Calculated properties

At the HSE06 level, Au on Zn's site in zinc-blende ZnS (space group F-43m) (net spin 2 μB at charge +1 and 1 μB at charge 0) (remark: such values missed their lab check) shows an emission FWHM at 0 K for electron capture in charge state +1 of 0.19 eV.
According to DD-r2SCAN, Se incorporated on the O sublattice in m-ZrO2 (at the O site with 3 Zr neighbors (average distance 2.09 Å), spin moment 1 μB in the +3 charge state and 0 μB in the +2 charge state) (remark: it has rearranged away from the named sites; one charge is never the lowest (negative U); such values missed their lab check) has an emission FWHM at 0 K for electron capture in charge state +3 of 0.53 eV.
According to HISS, an O vacancy neighboring S incorporated on the O sublattice in monoclinic HfO2 (3-fold Hf-coordinated O site (mean distance 2.08 Å) and 3-fold Hf-coordinated O site (mean distance 2.08 Å), total magnetic moment 1 μB for q = -1 and 0 μB for q = -2) (remark: it has rearranged away from the named sites; one charge is never the lowest (negative U); the host also self-traps holes; such values missed their lab check) has a PL band width W(0 K) for hole capture by the -2 state of 0.44 eV.
According to r²SCAN, Cu on Zn's site next to a vacancy of Zn in wurtzite ZnO (space group P63mc) (net spin 4 μB at charge +1 and 3 μB at charge 0) (remark: the spin is unsure; one charge would lose its carrier to a band; such values missed their lab check) has an emission FWHM at 0 K for electron capture in charge state +1 of 0.29 eV.